tetragonal NbIr2Zn [#139] | r²SCAN | average imaginary part of the interband relative permittivity (800–2500 nm): 12